Simulation summary

HgCd$_{2}$Cl$_{6}$ (C2/m, monoclinic), (001) surface, against: Si by band alignment (HSE06, as a correction to r2SCAN+rVV10) -> HSE06 conduction band offset relative to silicon -0.27 eV, HSE06 hole injection barrier from silicon 3.05 eV, lower of the electron and hole barrier heights from silicon calculated with HSE06 -0.27 eV
CdCl$_{2}$ (Pnnm, orthorhombic), (110) surface, against: Si by band alignment (HSE06, as a correction to r2SCAN+rVV10) -> HSE06 conduction band offset relative to silicon -0.51 eV, HSE06 hole injection barrier from silicon 3.47 eV, lower of the electron and hole barrier heights from silicon calculated with HSE06 -0.51 eV
TiGeSi$_{2}$O$_{8}$ (P$\bar{4}$m2, tetragonal), (001) surface, against: Si by band alignment (HSE06, as a correction to r2SCAN+rVV10) -> HSE06 conduction band offset relative to silicon 0.45 eV, HSE06 hole injection barrier from silicon 3.93 eV, lower of the electron and hole barrier heights from silicon calculated with HSE06 0.45 eV
Ga2AlI5 (P21/c), (010) surface, against: Si by band alignment (HSE06, as a correction to r2SCAN) -> HSE06 conduction band offset relative to silicon 1.51 eV, HSE06 hole injection barrier from silicon 0.82 eV, lower of the electron and hole barrier heights from silicon calculated with HSE06 0.82 eV